(100)-oriented RbAgH$_2$Br$_4$ surface (#23), thickness t = 9.2 Å by HISS -> E$_{vac}$ − E$_{CBM}$ 2.63 eV